## LaPd2SbAs (P4/nmm)
HSE12s results
density of states within about 0.2 eV of the Fermi energy: 0.255 states/eV per atom

## cubic SrHfO3 (Pm-3m), started as Pmmm
DFT-PBEsol results
calculated density: 7.591 g/cm3
average nearest-neighbor distance: 2.218 Å
lattice parameter along the a axis: 4.096 Å
shortest interatomic distance involving Hf: 2.048 Å
experimental value: a = 4.08 Å (perovskite, cubic perovskite cell); SrHfO3 (orthorhombic perovskite, Pnma): density 7.6 g/cm³